DFT results

RbTiPO<sub>5</sub> in Pna2<sub>1</sub>, #33 / GGA-PBEsol / maximum first-shell P–neighbour separation r<sub>max</sub> 1.558 Å
Sr<sub>6</sub>AsP<sub>2</sub>At<sub>3</sub> in C2/m, #12, +1% uniaxial strain parallel to [100] / r²SCAN / maximum first-shell P–neighbour separation r<sub>max</sub> 3.065 Å / average strain perpendicular to the loading direction -0.248 %
Ba<sub>2</sub>InSbP in P2<sub>1</sub>/m, #11, external pressure of 0.5 GPa / r²SCAN / maximum first-shell P–neighbour separation r<sub>max</sub> 2.508 Å / ΔV/V<sub>0</sub> -1.751 %
InGa4AlP6 in Pmm2, +2% uniaxial strain along [001] / HSE / maximum first-shell P–neighbour separation r<sub>max</sub> 2.525 Å / average strain perpendicular to the loading direction -0.594 %
TaP in Cmcm, #63 / r²SCAN / maximum first-shell P–neighbour separation r<sub>max</sub> 2.811 Å